## tetragonal GaMnO$_6$Ta (space group #102)
r2SCAN+U results
square root of the c-axis mean-square displacement (MSD) of Mn at 298 K: 0.048 angstrom
r.m.s. amplitude of thermal vibration of Mn transverse to the c-axis at T = 298 K: 0.055 angstrom
square root of the c-axis mean-square displacement (MSD) of Ga at 298 K: 0.053 angstrom
r.m.s. amplitude of thermal vibration of Ga transverse to the c-axis at T = 298 K: 0.066 angstrom
square root of the c-axis mean-square displacement (MSD) of Ta at 298 K: 0.051 angstrom
r.m.s. amplitude of thermal vibration of Ta transverse to the c-axis at T = 298 K: 0.059 angstrom

## orthorhombic CrSiTi (space group #62)
r2SCAN + SOC results
magnetocrystalline anisotropy constant: 0.055 MJ/m³
E$_{MAE}$: 0.015 meV per magnetic atom

## CrFe14Ir (space group Cmmm), 193Ir Mössbauer spectrum
r2SCAN meta-GGA results
Ir quadrupole splitting: 2.54 mm/s
principal component of the electric field gradient at the iridium site: 16.3 ×10²¹ V/m²
asymmetry parameter η of the Ir EFG tensor: 0.24

## monoclinic GeIrSn$_3$ (space group #12), Ir-193 Mossbauer data
r2SCAN meta-GGA results
Ir quadrupole splitting: -1.14 mm/s
principal component of the electric field gradient at the iridium site: -7.27 ×10²¹ V/m²
asymmetry parameter η of the Ir EFG tensor: 0.29

## monoclinic AuHf$_4$Pt$_3$ (space group #6), Au-197 Mossbauer data
r2SCAN meta-GGA results
Au quadrupole splitting: 3.61 mm/s
principal component of the electric field gradient at the gold site: 34.0 ×10²¹ V/m²
asymmetry parameter η of the Au EFG tensor: 0.04

## TmPdIn (space group P-62m)
r2SCAN meta-GGA results
hyperbolic bandwidth: 0.00 eV

## rhombohedral As$_2$Au$_2$KLi$_2$ (space group #166)
r2SCAN meta-GGA results
asymmetry parameter η of the Au EFG tensor: 0.00
absolute value of eQV_zz/h at the gold nucleus: 331 MHz
frequency of the uppermost Au NQR line: 165 MHz

## monoclinic Cs$_5$I$_4$N$_2$ (space group #10)
r2SCAN+rVV10 results
hole effective mass at 2° from the a* axis: 19 m_e
valence-band hole effective mass at an angle of 2° to c: 28 m_e

## P63/mmc WSe2(0001) on P-3m1 SnSe2(0001)
r2SCAN+rVV10 results
interface dipole Δ: -0.27 eV

## tetragonal FeNiP (space group #119)
r2SCAN meta-GGA results
Weiss constant θ: -474 K
lowest magnon velocity: 49 km s⁻¹

## Al4GeO8 (space group C2/m), Al on Ge's site, in the growth that favours it most
r2SCAN with HSE06 band edges results
remark: further charges may be stable
defect formation energy ΔH$_D$,q (q = 0, E$_F$ = E$_V$): 1.08 eV
defect formation energy ΔH$_D$,q (q = -1, E$_F$ = E$_V$): 3.01 eV

## monoclinic CdMgTe$_2$ (space group #8), point defect Cd$_{i}$, in the growth that favours it most
r2SCAN+rVV10 with HSE06 band edges results
remark: further charges may be stable
formation energy (E$_F$ = E$_g$/2): 1.21 eV

## rhombohedral AuPt$_8$Y$_3$ (space group #160)
r2SCAN meta-GGA results
principal component of the electric field gradient at the gold site: -1.36 ×10²¹ V/m²
asymmetry parameter η of the Au EFG tensor: 0.00
absolute value of eQV_zz/h at the gold nucleus: 18.0 MHz
frequency of the uppermost Au NQR line: 8.98 MHz

## ZnIn7 (space group Fm-3m)
r2SCAN meta-GGA results
E$_{hull}$: 76 meV per atom

## rhombohedral PbSnTe$_2$ (space group #166)
r2SCAN+rVV10 results
density of states at the Fermi level with spin-orbit coupling: 0.002 per eV per atom

## Ti5Ir3 (space group P63/mcm), 193Ir Mössbauer spectrum
r2SCAN meta-GGA results
Ir quadrupole splitting: 1.28 mm/s
principal component of the electric field gradient at the iridium site: 8.26 ×10²¹ V/m²
asymmetry parameter η of the Ir EFG tensor: 0.19